Simulation summary

Ga₄PAsBiSb (space group Cm), (1,1) superlattice / PET-OMat-S (machine-learned potential) / arithmetic mean of the Voigt and Reuss shear moduli 28.42 GPa / Young's modulus E in the Hill approximation 71.43 GPa / highest zone-center phonon frequency of the computed cell 322.4 cm-1 / Hill-averaged Poisson ratio 0.257 / longitudinal sound velocity v_l (polycrystalline) 3.969 km/s / v_t (polycrystal) 2.270 km/s